Compound; Space group; Case; Functional; Remark; Phonon frequency (below which 50% of the heat is carried) [THz]; Phonon mean free path (below which 50% of the heat is carried) [nm]
wurtzite AlN; P63mc; Au on Al's site, charge -2, no free-carrier scattering, 1e20 defects/cm³, 300 K, relaxation-time approximation; HSE06 (partly with r²SCAN force constants) + T-matrix and Boltzmann transport; "the same calculation in r2SCAN missed its lab check on dopants that give free carriers; the defect's scattering is probably a little low; may not be converged in the phonon mesh; from a small supercell, whose images affect the defect strongly"; 5.4; 93